compound, space group, case, method, remark, result
beta-gallium sesquioxide, "C2/m, #12", "tin–nitrogen complex (Sn(Ga)–N(O)), energetically preferred configuration in each charge state", DD-r2SCAN, the supercell may bias an open shell's anisotropy; not checked against measurements, "P_min (q = +1, E_F at VBM), lowest principal value of the elastic dipole tensor P_ij (P > 0 for expansion) 8.0 eV; intermediate principal double-force moment of the defect (elastic dipole, positive = expansive), charge +1, Fermi level at the top of the valence band 10.2 eV; most positive principal value of the elastic dipole tensor for charge state +1, Fermi level pinned at the VBM (positive for an expansive defect) 12.3 eV"
amorphous SiO2 with 4.1 OH per nm², -, "etch step (*O)SiF3 + HF(g) + NH3(g) → *OH + NH3(g) + SiF4(g) (HF breaking the last Si-O back bond, with NH3 as the proton's relay; once the site has reacted with 1 HF), at a site where one Si atom starts bonded to F at 1.56, F at 1.57, F at 1.57, O at 1.59 Å, 1.45 nm² cell", RPBE//r2SCAN+rVV10, "r2SCAN+rVV10 missed its lab check on barriers; a barrierless path may exist; a higher saddle may lie on the way; one patch of a glass that a learned potential made; one site of one small amorphous model; the product is barely a minimum; the saddle covers only a later part of the step; the saddle covers only part of the step; the surface is metastable, as it has a lower form", "barrier for the reverse step, starting from the adsorbed products 0.07 eV"
amorphous HfO2 on amorphous InGa3Zn2O8, -, O atom (bonded to 2 Ga at 1.81 to 1.89 Å and 1 Zn at 1.92 Å; 3.8 Å from the defect's centre; 5.7 Å into the amorphous InGa3Zn2O8 from the other interface) at an O vacancy with added 2 H (charge +2; 5.9 Å into the amorphous InGa3Zn2O8 from the interface) in a stack, HSE06 ΔSCF, atoms' shifts narrowly missed their lab check; one small model of the interface; includes a wider rearrangement of the stack; atoms move off their sites; the passivant doesn't stay bonded at the defect, O 1s binding energy shift relative to the average inside the defect-free amorphous InGa3Zn2O8 -0.49 eV
cristobalite-like germanium(IV) selenide, "I-42d, #122", substitutional gold on the germanium site, G0W0@r2SCAN + r2SCAN+rVV10 relaxation energies, "spin-orbit coupling matters here, and is left out; less sure for a partly filled d or f shell; not converged with the cell's size; not checked against measurements", charge-state transition level (+/0) referenced to the VBM 0.40 eV; charge-state transition level (0/-) referenced to the VBM 0.81 eV; charge-state transition level (-/2-) referenced to the VBM 1.84 eV